When CsClF6 [R-3] is calculated with DFT-r2SCAN, the computed maximum gap around the Fermi energy is 3.704 eV and the computed ε(lowest unoccupied) − ε(highest occupied) is 3.704 eV.
When the point defect Pt(Cu) (site 1 of 2) in NiCu6Zn [P4/mmm, No. 123] (1 in 24) is calculated with DFT-HSE06, the substitutional energy is -0.76 eV.
We ran r²SCAN+rVV10 on the (11-20) face of TlCdCrCl6 [P312, No. 149] (13.0 Å film) and found that its electron affinity χ is 5.43 eV.
When a neutral Si vacancy (site 2 of 2) in MgZnSiO4 [Cm] (28-atom cell) is calculated with DFT-r2SCAN (remark: doubtful), the largest atomic spin magnetic moment is 1.345 μ_B.
We ran DFT-HSE06 on the point defect Fe(In) (6-fold site) in Pt2In3 [P-3m1, No. 164] (1 in 18) and found that its DOS within ~0.4 eV of EF is 0.224 states/eV per atom, its spin polarisation near the Fermi level is -11.72 %, its total spin moment per cell is 3.726 μ_B and its largest atomic spin magnetic moment is 3.569 μ_B.
We ran r²SCAN+SOC on Mo2CSi [P-6m2] and found that its DOS within ~0.4 eV of EF is 0.462 states/eV per atom.
We ran DFT-r2SCAN on the (100) surface of Mg2Zn3Se5 [I-4m2] (8.1 Å film) and found that its computed band gap is 2.71 eV.
When a neutral Se vacancy (site 4 of 6) in MgZnSe2 [P3m1] (36-atom cell) is calculated with HSE06+D3(BJ), the computed maximum gap around the Fermi energy is 2.084 eV and the computed ε(lowest unoccupied) − ε(highest occupied) is 2.084 eV.
When the (11-20) face of Nb2WMoC4 [P3m1, No. 156] (7.4 Å film) is calculated with DFT-HSE06, the E_vac − EF is 3.96 eV.
When TaMoS4 [Pc, No. 7] is calculated with HSE06+D3(BJ), the DOS within ~0.4 eV of EF is 0.336 states/eV per atom.
We ran DFT-r2SCAN on the (100) face of BaIn2Ga2 [I4/mmm, No. 139] (4.7 Å film) and found that its surface formation energy is 0.67 J/m².
We ran DFT-r2SCAN on the point defect Va(As)^{0} in InAl4P4As [R3m, No. 160] (40-atom cell) (remark: doubtful: the moment doesn't fit the electron count, so bands are partly filled on this k-mesh) and found that its total spin moment per cell is 0.778 μ_B and its largest atomic spin magnetic moment is 0.076 μ_B.
When PdAu6 [P4/mmm, No. 123] is calculated with r²SCAN+D3(BJ)-ATM, the DOS within ~0.4 eV of EF is 0.275 states/eV per atom.
When a (100) surface slab of TiFePt2 (about 8 Å thick ({110} on the underlying tetragonal axes)) is calculated with PBEsol+DMFT, the largest long-lived d-shell local moment in the paramagnetic state is 2.722 μ_B and the largest equal-time local magnetic moment of any d shell is 2.868 μ_B.
We ran DFT-HSE06 on the point defect Pb(Ti) in HfTi4N4 [I4/m, No. 87] (1 in 16) and found that its substitutional energy is 8.16 eV.
When the (110) surface of Zr6C5 [C2/m] (14.2 Å film) is calculated with DFT-r2SCAN, the E_vac − EF is 2.58 eV.
When the point defect Va(Ir)^{0} (site 1 of 3) in Sr2Ir4AlGe3 [P-4m2, No. 115] (30-atom cell, from the pure elements) is calculated with DFT-PBEsol, the E_form is 1.58 eV.
We ran DFT-PBEsol on the point defect Zn(Cd)^{0} (site 3 of 4) in MgCd4Zn3S8 [Cm, No. 8] (32-atom cell, from the pure elements) and found that its E_form is -0.39 eV.
We ran SevenNet-l3i5 (machine-learned potential) on BaPtTe [P63/mmc, No. 194] and found that its elastic modulus C44 is 16.58 GPa, its VRH Poisson's ratio is 0.340, its polycrystalline P-wave velocity is 3.241 km s⁻¹, its aggregate shear-wave velocity VS is 1.598 km s⁻¹ and its Debye temperature from elastic wave velocities is 171.7 K.
We ran DFT-PBEsol on Ti15In6BiAs2 [Fmmm, No. 69] and found that its polycrystalline P-wave velocity is 5.254 km s⁻¹, its aggregate shear-wave velocity VS is 2.850 km s⁻¹ and its Debye temperature from elastic wave velocities is 366.1 K.
We ran DFT-PBEsol on MgAg2GeS4 [Pmn21] and found that its ΔEf is -0.55 eV per atom.
When the (001) face of Ca2NF (calcium nitride fluoride) [Fd-3m, No. 227] (12.3 Å film) is calculated with r²SCAN+D3(BJ), the surface formation energy is 0.88 J/m².
When Ba4Ca8Al3Pb [Cm, No. 8] is calculated with PET-OMat-S (machine-learned potential), the shear modulus (VRH average) is 11.29 GPa, the Young's modulus (Voigt–Reuss–Hill average) is 28.44 GPa, the frequency of the highest optical mode at Γ in the computed cell is 208.5 1/cm, the mixing energy relative to BaCa2Al and BaCa2Pb in the Cmcm structure is -0.294 meV atom⁻¹, the VRH Poisson's ratio is 0.259 and the polycrystalline P-wave velocity is 3.395 km s⁻¹.
We ran OFR2 on the point defect Pt(Rh) in RhTaO4 [P2/c, No. 13] (1 in 4) and found that its computed maximum gap around the Fermi energy is 0.576 eV and its computed ε(lowest unoccupied) − ε(highest occupied) is 0.000 eV.
When the (100) face of Sr4PbSe5 [I4/m, No. 87] (14.7 Å film) is calculated with r²SCAN+rVV10, the valence band maximum below the vacuum level is 4.44 eV.
When the point defect P(As) (4-fold site) in La2MnIr4As3 [P-4m2, No. 115] (1 in 9) is calculated with DFT-r2SCAN (remark: not the ground state), the unit cell dimension a is 4.205 Å, the c-axis lattice parameter is 10.40 Å, the average nearest-neighbor distance at the 4-coordinate dopant site is 2.427 Å and the ΔV_atom/V_atom is -0.771 %.
When HfTaTi2Se8 [Cm] is calculated with r²SCAN+D3(BJ), the average interlayer spacing is 6.147 Å.
We ran HSEsol on the (11-20) face of TiIrGe [P-6m2, No. 187] (6.4 Å film) (remark: doubtful: it includes the strain energy of another functional's geometry) and found that its surface formation energy is 2.29 J/m².
When the point defect Te(Sn)^{0} in SnMoTe4 [P-6m2, No. 187] (24-atom cell, from the pure elements) is calculated with rVV10 (remark: doubtful), the E_form is 0.64 eV.
We ran SOGGA on the point defect Ga(In) (site 2 of 2) in CoIn [P6/mmm, No. 191] (1 in 18) (remark: doubtful: it includes the strain energy of another functional's geometry) and found that its substitutional energy is -0.41 eV.
We ran Hartree-Fock on Mo4Te5S3 [Cm, No. 8] (remark: doubtful: it includes the strain energy of another functional's geometry) and found that its mixing energy relative to MoS2 and MoTe2 in the R3m structure is 24.83 meV atom⁻¹.
We ran DFT-PBEsol on the point defect Te(Mo)^{0} (site 3 of 4) in Mo2RuTe4 [P1, No. 1] (28-atom cell, from the pure elements) and found that its E_form is 3.39 eV.